DFT results

| Compound | Space group | System | Theory | Remark | Result |
|---|---|---|---|---|---|
| reaction Ni(CH2CHCH2)2(g) + 2 SiH2I2(g) → NiSi(s) + SiI4(g) + 2 C2H4(g) + C2H2(g) + 2 H2(g) | - | - | optB88-vdW//rev-vdW-DF2 | this method missed its lab check, putting depositions too far uphill | electronic reaction energy ΔEr 0.75 eV; free energy of reaction, ΔGr, at 200 °C and a partial pressure of 1 bar for each gas -1.24 eV; free energy of reaction, ΔGr, at 300 °C and a partial pressure of 1 bar for each gas -1.62 eV; free energy of reaction, ΔGr, at 400 °C and a partial pressure of 1 bar for each gas -1.99 eV |
| MgO (magnesium oxide) | - | Na dopant on a Mg site (NaMg), charge 0, spin 1/2, about Cs symmetry, nucleus: O with 6 Mg at 2.09 to 2.13 Å, 2.9 Å from the atom with the most spin, mean of 2 alike | PBEsol on HSE06 geometries | HSE06, which gave the structure, may spread the hole too far; its structure isn't quite that of the measured centre | ¹⁷O hyperfine coupling (Axx + Ayy + Azz)/3 -0.88 MHz; ¹⁷O dipolar hyperfine coupling T (A∥ = a_iso + 2T) -5.50 MHz; eQV_zz/h at the ¹⁷O nucleus -0.59 MHz; local spin population from Voronoi analysis 0.035 electrons |
| fluorinated (1̄11) facet of m-ZrO₂ carrying 18.0 F per square nanometre | - | reaction Zr* + 4 F* + 3 H(Me2amd)(g) → Zr vacancy + ZrF(Me2amd)3(g) + 3 HF(g) (Me2amd = N,N'-dimethylacetamidinate) at a top Zr atom (originally bonded to 6 F; already out on the surface, 6.4 Å from its lattice site), in a rebuilt form of the surface, 1.33 nm² cell | ωB97M-V//r²SCAN+rVV10 | r2SCAN+rVV10 missed its lab check on which materials etch; the surface has many rebuilt forms, and lower ones may exist; the surface is metastable, as it has a lower form | energy of the overall reaction per atom removed 3.83 eV |
| RuAl (ruthenium aluminide) | Pm3̄m | Bi dopant on a Ru site (BiRu) | r²SCAN | - | QTAIM atomic charge q(Bi) -0.57 e; μ(Bi) 0 μB; relaxation volume 12.5 Å³; minimum Bi-Al distance 2.82 angstrom; minimum Bi-Ru distance 2.91 angstrom |
| Si(100)-(2×1), with one F on each dimer atom | - | recoil ejection of SiF from the surface, kick 50° from the outward normal at a random open azimuth to the group SiF as a whole, which has 3 Si-Si bonds to the surface and whose Si lies 1.51 Å below the highest atom, 1.18 nm² cell at 0 K | r²SCAN | Bader's method divides the host's own bonds unreliably | Bader charge on the kicked Si atom before the kick 0.82 e; mean Bader charge on the bonded Si neighbors before the kick 0.26 e |
| amorphous indium-gallium oxide (1:5 In:Ga) | - | Ga atom (bonded to 4 O at 1.84 to 1.90 Å) (the lower in coupling of 2 such), defect-free, quenched sample 5 | LAK on r²SCAN geometries | such values missed their lab check; a learned potential made the glass | ⁷¹Ga quadrupolar coupling constant C_Q -17.5 MHz |
| Ir–ring bond cleavage in adsorbed Ir(cyclo[C(CH₂CH₂)CHCHCHCH]) on Ir(100), giving Ir* and cyclo[C(CH₂CH₂)CHCHCHCH]* | - | - | harmonic transition-state theory on RPBE//rev-vdW-DF2 | an adsorbate's ring lies on the surface, and has nearly left its metal; the surface itself rearranges; the barrier may be far too high, as the path may not begin at the reactant's lowest pose; only an estimate, as no saddle converged | log10 of the rate constant of the forward reaction in s⁻¹ at 200 °C 4.1; log10 of the rate constant of the forward reaction in s⁻¹ at 300 °C 5.6; log10 of the rate constant of the forward reaction in s⁻¹ at 400 °C 6.6 |
| amorphous In-Zn oxide (In:Zn = 2:1) | - | O atom (bonded to 1 In and 2 Zn at 1.94 to 2.08 Å), defect-free, quenched sample 7 | r²SCAN with semicore states | such values missed their lab check; a learned potential made the glass | electric quadrupole coupling constant C_Q of the O-17 nucleus 6.27 MHz |
| a-InGaZnO (In:Ga:Zn = 10:1:1) | - | random atom, defect-free | HSE06 ΔSCF on r²SCAN geometries | not checked against measurements; a learned potential made the glass | average O 1s binding energy shift of the 14 O atoms coordinated by 3 In, with respect to the O average in the defect-free film -0.33 eV; O 1s core-level binding energy shift relative to the O average in the defect-free film, averaged over the 7 sites bonded to 3 In and 1 Ga 0.22 eV; O 1s core-level binding energy shift relative to the O average in the defect-free film, averaged over the 6 sites bonded to 3 In and 1 Zn 0.23 eV; average O 1s binding energy shift of the 19 O atoms coordinated by 4 In, with respect to the O average in the defect-free film 0.09 eV; average Zn 2p chemical shift from the mean zinc binding energy in the defect-free film (14 sites) -0.05 eV; Zn 2p chemical shift with respect to the average Zn 2p binding energy in the defect-free film, lowest of 14 sites -0.57 eV |
| elementary step Si₃H₈* → SiH₃SiH₂SiH₂* + H* on the Co/Si-terminated CoSi(100) surface precovered by 0.6 iPr-dad nm⁻² | - | 1.56 nm² cell, iPr-dad: 1,4-diisopropyl-1,4-diazabutadiene | harmonic transition-state theory on r²SCAN+rVV10//rev-vdW-DF2 | the same calculation in rev-vdW-DF2 missed its lab check on clean surfaces' barriers; an adsorbed state may be short-lived; the slab's lower magnetic state isn't used | log10 kb (s⁻¹ per site, unit coverages) at 300 °C 3.7 |
| a-InGaZnO (In:Ga:Zn = 2:3:1) | - | In atom (with a share of the trapped electrons; neighbours O at 2.12, 2.18, 2.25 and 2.54 Å; nearest metal Zn at 3.33 Å; 2.82 Å from the defect) at interstitial H (charge -1; as a hydroxyl; nearest metals Ga at 2.3 Å, In at 2.7 Å, In at 2.8 Å, In at 3.1 Å and Ga at 3.2 Å) | r²SCAN | such values missed their lab check, which had only other elements; a learned potential made the glass; it may ionize in a larger cell; metals trap two of the electrons, and in HSE06 such forms are almost never as stable as charge +1; the sign means little, as η is near 1 | ¹¹⁵In NQCC (C_Q) 217 MHz; EFG asymmetry parameter η 0.95 |
| OsAl | Pm3̄m | Al vacancy migration, self-diffusion | RPBE on r²SCAN geometries | not checked against measurements; activation energies built on it missed their lab check | migration energy for three-dimensional diffusion 3.50 eV |
| Pd₂Al₃ | P3̄m1 | N at a vacancy of Pd near Pd on Al's site, replacing one 2d Al atom | GGA-PBEsol | not checked against measurements | formation energy relative to that of interstitial N next to a vacancy of Al, vacancy on the 2d Al site, in a hole beside the vacant site -0.76 eV |
| cluster of 6 Mo atoms on the bare monoclinic WO₃(001) surface | - | lowest form found, unreacted with the surface | GGA-PBEsol | the same calculation in r2SCAN+rVV10 missed its lab check; an atom lies within the surface | E_f/atom, referenced to the bulk metal 1.64 eV; average binding energy per atom of the supported cluster, free-atom reference (positive = bound) 5.48 eV; energy to split into supported clusters of 4 and 2 atoms 0.06 eV |
| initially bare Al(100), after adsorbing 3.1 I per nm² | - | reaction 1/2 I2(g) → I(surface), 1.27 nm² cell | rev-vdW-DF2//r²SCAN+rVV10 | r2SCAN+rVV10 missed its lab check; a rebuilt layer, which a real surface needn't reach | average ΔE of reaction over the coverage range from zero to the present coverage -1.42 eV; mean reaction energy between 0.8 nm⁻² and this coverage -1.45 eV |
| reaction in which HF, acting with the H₃O⁺ cation, splits the Ti–O bond of TiF₃–OSi(OH)₃ (a cluster model of titanium silicate) in water | - | 3 further explicit waters, etchant at 1 mol/L, its parts already together, a path on which the metal first binds the new group | LC-ωPBE-D3(BJ)/SMD//B3LYP-D4 | this method missed its lab check; the metal has fewer neighbors than in many solids, so may react far more easily than its film; the metal may hold too few waters; ωB97M-V's barriers on metals are below measured ones; forms with a further bridge, which can be much lower, were left out | activation free energy at 25 °C (largest rise from the reactants or any earlier minimum) 32.6 kJ/mol; lg(k/s⁻¹) per bond from Eyring theory at 25 °C and c(preassociated etchant) = 1 mol/L 7.1 |
| baddeleyite (zirconia) | - | Mo dopant on a Zr site (MoZr), charge -1, spin 3/2, about C1 symmetry, nucleus: O with 3 Zr at 2.14 to 2.25 Å and 1 Mo at 2.16 Å, 2.16 Å from the atom with the most spin | HSE | - | integrated p spin density inside the atomic PAW sphere 0.011 electrons |
| structural model 2 of the Si(001)/SiO₂ interface | - | Si dangling bond (backed by three Si, a centre of the Pb family) with added H near the interface, 1.1 Å into the Si from interface 1 | HSE | one site in one model | M_tot (spin) for charge state 0 0.00 μB |
| SiO₂(101) (α-cristobalite, single SiOH: 4.9 nm⁻²) | - | O atom (in C6H13O3V; bonded to V) of the adsorbed product of the step O-VO(OiPr)2* + H → O-VO(OiPr)(OCMe2)* + H2 (earlier: VO(OiPr)3 binds at O-H and loses OiPr as iPrOH), coverage 0.61 per nm² | HSE06 ΔSCF on r²SCAN+rVV10 geometries | not checked against measurements; the product may have lower forms | core-level O 1s binding-energy shift (relative to O bonded to V in gaseous VO(OiPr)3) -0.78 eV |
| Si₄O₅N₂/Si(001) stack | - | Si atom (bonded to 1 P at 2.26 Å and 3 Si at 2.36 to 2.39 Å; bonded to the added P; 2.1 Å into the Si from the interface) at a Si dangling bond (backed by three Si, a centre of the Pb family) with P in place of the Si (charge 0; 0.9 Å into the Si from the interface) in a stack | r²SCAN ΔSCF on HSE06 geometries | atoms' shifts narrowly missed their lab check; one small model of the interface; the frozen core made Si's shifts 12% too large in test molecules | Si 2p core-level binding-energy shift ΔEB from the average peak position inside the pristine silicon 0.40 eV |
| α-alumina | R3̄c | As dopant on an Al site (AsAl), net spin 1 μB at charge -3 and 0 μB at charge -4, in a metastable form at charge -3 | DD-r²SCAN | one charge is never the lowest (negative U); an unsure charge correction; such values missed their lab check | vertical luminescence energy for conduction-band electron capture, initial defect charge -3 0.39 eV; E_abs for electron photoemission to the conduction band from q = -4 (vertical) 4.08 eV; vertical emission energy for radiative capture of a hole by the defect in charge state -4 6.07 eV; optical ionization energy (vertical) for hole detrapping from charge -3 9.76 eV |
| wurtzite ZnO | P63mc | Sn on Zn's site next to interstitial H, net spin 0 μB at charge +3 and 1 μB at charge +2, in a metastable form at charge +3 | r²SCAN | one charge is never the lowest (negative U); the pair isn't bound at some charges; one vibration describes it poorly; such barriers missed their lab check, and real ones can be far lower | ΔEb for hole capture, q = +2 (classical, from potential energy curves along the configuration coordinate) 0.89 eV |
| hydroxylated m-HfO₂(1̄11) with 2.3 terminal and 2.3 bridging OH groups per nm² | - | band of the bend of OH bonded to two Hf (the 4th highest in wavenumber of 4 such; one mode per cell) at the reacting site after the step O-H* + SiCl4 → O-SiCl3* + HCl, 1.3 nm² cell | GGA-PBEsol | such values missed their lab check in r2SCAN+rVV10; the product may have lower forms | wave number (harmonic) 801 cm⁻¹ |
| β-Si₃N₄(0001) with 6.0 NH₂/nm² and 6.0 NH/nm² | - | band of the symmetric N-H stretch of hydrogen-bonded NH2 bonded to Si (one mode per cell) at the reacting site after the step Ru(dmbd)(CO)3 → Ru(dmbd)(CO)2* + CO (dmbd = 2,3-dimethylbutadiene), 1.5 nm² cell | r²SCAN+rVV10 | the product may have lower forms | bond length averaged over the stretching bonds 1.008 angstrom; k∥ (Cartesian, interatomic, along the bond) 42.6 eV/Å²; hydrogen-bond length from H to N or O 2.15 angstrom |
| amorphous In-Ga-Zn oxide (In:Ga:Zn = 3:1:1) | - | O atom (of those within 4 Å) whose 1s level changes most at an O vacancy holding one H (charge +1) | LAK on r²SCAN geometries | such values missed their lab check; a learned potential made the glass; some sites include a lasting rearrangement of the glass | mean abs(C_Q) of ¹⁷O over 24 sites 3.09 MHz; smallest absolute ¹⁷O NQCC (C_Q) of 24 oxygen sites 1.15 MHz; maximum magnitude of the ¹⁷O quadrupolar coupling constant C_Q over 24 sites 5.03 MHz; site-to-site variation in the absolute ¹⁷O quadrupole coupling constant C_Q (1σ, 24 sites) 1.17 MHz; average magnitude of C_Q = e²qQ/h for ¹⁷O over the 5 sites with a bonding environment of 2 In and 2 Zn 2.92 MHz; mean magnitude of the nuclear quadrupole coupling constant C_Q of ¹⁷O over the 3 sites bonded to 3 In 4.03 MHz |
| amorphous gallium-zinc oxide (1:2 Ga:Zn) | - | Ga atom (bonded to 4 O; 3.73 Å from the defect) at interstitial H (charge +1; as a hydroxyl; nearest metals Ga at 2.5 Å, Zn at 2.6 Å, Zn at 2.7 Å, Ga at 2.8 Å and Zn at 3.0 Å) | r²SCAN | not checked against measurements; a learned potential made the glass; includes a lasting rearrangement of the glass; without the cell's charged background, about 0.2 eV higher per unit of positive charge; with the core hole its sign may differ | initial-state ΔBE(Ga 1s) vs. the Ga mean in the defect-free film 0.26 eV; initial-state ΔBE(Ga 1s) vs. the same atom without the defect -0.09 eV |
| 4H-silicon carbide | - | Ga-O pair (GaSi–OC), 4H polytype, charge -1, on the C site with 4 Si at 1.89 Å and the Si site with 4 C at 1.89 to 1.90 Å, atom: O with 2 Si at 1.67 to 1.68 Å and 1 Ga at 2.25 Å, part of the defect | r²SCAN ΔSCF | such values missed their lab check | O 1s binding energy minus that of oxygen substituting for carbon in charge state +2 -3.22 eV; initial-state contribution to the O 1s core-level shift relative to substitutional O on the C site in charge state +2 -3.73 eV; final-state contribution to the O 1s core-level shift relative to O on the C site in charge state +2 0.51 eV |
| the aqueous cleavage of the Si-O bond of Si(OH)2F-OSi(OH)3 (a cluster model of SiO2) by HF2⁻ | - | 2 further explicit waters, etchant at 1 mol/L, associative path | LC-ωPBE-D3(BJ)/SMD//B3LYP-D4 | this method missed its lab check | activation free energy at 25 °C (largest rise from the reactants or any earlier minimum) 42.6 kJ/mol; base-10 logarithm of the per-bond Eyring rate in s⁻¹ at 25 °C and an etchant concentration of 1 mol L⁻¹ 5.3 |
| Au(C₃H₂O₄)(OH)²⁻ (aq) | - | linear, singlet, ligand bound by 1 carboxyl O; ligand, in any protonation state: malonate | ωB97M-V/SMD//B3LYP-D4 with 12 explicit outer waters | - | total IAO charge of the explicit outer hydration shell -0.61 e |
| reaction Sc(N(CH3)2)2* + H* → Sc(N(CH3)2)* + HN(CH3)2* on Sc/Si-terminated ScSi(010) (axes c < a < b) | - | - | harmonic transition-state theory on rev-vdW-DF2 | this method missed its lab check on barriers; the saddle is only one stage's, and another may be higher; DFT didn't follow the whole path | log10 kb (s⁻¹ per site, unit coverages) at 300 °C 12.3 |
| CO₂* → CO* + O* on Ru(101̄5) at a CO precoverage of 8.9 nm⁻² | - | 1.35 nm² cell | RPBE//rev-vdW-DF2 | the layer rearranges into a higher form than its reference, and a lower one may exist; the search may have missed a lower arrangement of the layer | reverse activation energy relative to the separately adsorbed products 0.91 eV; coverage-induced shift of the transition-state energy from its clean-surface value, both relative to the gas phase 1.35 eV |
| I-covered Ge(100) at 12.5 I atoms/nm², starting from the clean p(2×2) buckled-dimer surface | - | removal of one surface atom as GeI2(g), 1.28 nm² cell | r²SCAN+rVV10 | not checked against measurements; a lower structure may exist; a rebuilt layer, which a real surface needn't reach; an upper bound | E_removal (easiest site found, any ligands from the surface) 1.18 eV |